FeZn2Al6 (space group P-62m)
functional: MS-B86bl
N(E) within ~0.4 eV of E_F: 0.396 states/eV per atom

B5N4As (space group Imm2)
functional: DFT-PBEsol
N(E) within ~0.4 eV of E_F: 0.042 states/eV per atom

Ca3Cu (space group P4/mmm), Zr substitutional on Ca (ZrCa) (12-fold site), 1/24 substitution
functional: DFT-PBEsol
N(E) within ~0.4 eV of E_F: 1.025 states/eV per atom

Pt4S2Se5Te (space group P3m1), neutral Pt monovacancy (VPt) (site 3 of 4), 36-atom supercell
functional: r2SCAN+D3(BJ)
N(E) within ~0.4 eV of E_F: 0.315 states/eV per atom

Au3AgSn3 (space group R-3)
functional: DFT (LDA)
N(E) within ~0.4 eV of E_F: 0.358 states/eV per atom

Mo3Al8 (space group C2/m)
functional: DFT (LDA)
remark: doubtful: the average over energy may be far from the value at the Fermi level itself, and can even change the other way
N(E) within ~0.4 eV of E_F: 0.202 states/eV per atom

Pd5Au2Ag (space group Pbam)
functional: EV93
N(E) within ~0.4 eV of E_F: 1.071 states/eV per atom

AgNiTe2 (space group R-3m), Mg substitutional on Ag (MgAg), 1/7 substitution
functional: r2SCAN+rVV10
N(E) within ~0.4 eV of E_F: 0.547 states/eV per atom

Ca2Zn3Ga4Sn (space group P-4m2)
functional: DFT-HSE06
N(E) within ~0.4 eV of E_F: 0.198 states/eV per atom

WPt6Cu5 (space group Cmmm)
functional: DFT-r2SCAN
N(E) within ~0.4 eV of E_F: 0.475 states/eV per atom

NbMoCoAl9 (space group P312), Ga substitutional on Al (GaAl) (site 3 of 4), 1/27 substitution
functional: DFT (LDA)
N(E) within ~0.4 eV of E_F: 0.674 states/eV per atom

ordered Hf0.5Zr0.5Ge (space group R-3m)
functional: DFT-r2SCAN
N(E) within ~0.4 eV of E_F: 0.222 states/eV per atom

Li2PtAl (space group F-43m), neutral Li on the Pt site (LiPt), 64-atom supercell
functional: DFT-PBEsol
N(E) within ~0.4 eV of E_F: 0.344 states/eV per atom

WMoSTe3 (space group Pm)
functional: DFT (LDA)
N(E) within ~0.4 eV of E_F: 0.343 states/eV per atom

ordered Sn0.375Si0.625 (space group P3m1)
functional: DFT (LDA)
remark: doubtful
N(E) within ~0.4 eV of E_F: 0.178 states/eV per atom

Y3ZnGa3Ge2 (space group P31m)
functional: AM05
N(E) within ~0.4 eV of E_F: 0.394 states/eV per atom

CaLaPd5P2 (space group P4/mmm), Ba substitutional on Ca (BaCa), 1/4 substitution
functional: DFT-PBEsol
N(E) within ~0.4 eV of E_F: 0.271 states/eV per atom

La5As4Bi (space group I4/mmm)
functional: DFT (LDA)
N(E) within ~0.4 eV of E_F: 0.171 states/eV per atom

Hf5TiC3N3 (space group P3m1), Si substituting for C (site 1 of 3), 1 in 9
functional: DFT-r2SCAN
N(E) within ~0.4 eV of E_F: 0.252 states/eV per atom

ScHfPt (space group Pnma)
functional: DFT-HSE06
N(E) within ~0.4 eV of E_F: 0.414 states/eV per atom

TiW5PtAl (space group Pmm2)
functional: WC
N(E) within ~0.4 eV of E_F: 0.882 states/eV per atom

Ca2ZnSn (space group P4/mmm), neutral Sn monovacancy (VSn), 32-atom supercell
functional: DFT-PBEsol
N(E) within ~0.4 eV of E_F: 0.488 states/eV per atom

AlB2-type HfB2 (space group P6/mmm), Cr substitutional on Hf (CrHf), x_Cr = 25%
functional: DFT-r2SCAN
N(E) within ~0.4 eV of E_F: 0.299 states/eV per atom

Ti3WSi8 (space group C222)
functional: SCAN
N(E) within ~0.4 eV of E_F: 0.325 states/eV per atom

monoclinic TaTe2 (space group C2/m)
functional: HISS
N(E) within ~0.4 eV of E_F: 0.290 states/eV per atom

Y6RuSb2 (space group P-62m)
functional: DFT-PBEsol
N(E) within ~0.4 eV of E_F: 1.022 states/eV per atom

In2VFCl4 (space group P4/mmm)
functional: mBEEF
N(E) within ~0.4 eV of E_F: 0.364 states/eV per atom
spin polarization P close to the Fermi level: 91.36 %
largest single-site spin moment (m_max): 2.054 μ_B

V2MoO6 (space group P4_2/mnm)
functional: DFT-HSE06
N(E) within ~0.4 eV of E_F: 0.442 states/eV per atom

CoPdGe4 (space group R-3m), neutral H interstitial, 24-atom cell
functional: DFT-r2SCAN
N(E) within ~0.4 eV of E_F: 0.333 states/eV per atom

HfCoNi4 (space group F-43m)
functional: DFT-PBEsol
N(E) within ~0.4 eV of E_F: 1.286 states/eV per atom
spin polarization P close to the Fermi level: -46.76 %
largest single-site spin moment (m_max): 1.540 μ_B

SrAg9Zn3 (space group P-1), neutral Sr self-interstitial (Sr_i), 26-atom supercell
functional: HSEsol
N(E) within ~0.4 eV of E_F: 0.282 states/eV per atom

TiCu7Al5 (space group C2), Zn substitutional on Al (ZnAl) (next to 6 Cu), 1/10 substitution
functional: r2SCAN+D3(BJ)-ATM
N(E) within ~0.4 eV of E_F: 0.349 states/eV per atom